{"formula": "ScNi6Ge4 (scandium nickel germanide)", "sg": "P-6m2, #187", "case": "Sn-for-Ge substitution (9-fold site), 1-in-12 replacement", "xc": "r2SCAN", "lattice parameter a [Å]": 6.791, "length of lattice vector c [Å]": 3.666, "mean dopant-site bond length (CN = 9) [Å]": 2.502, "volume change per atom [%]": 2.037}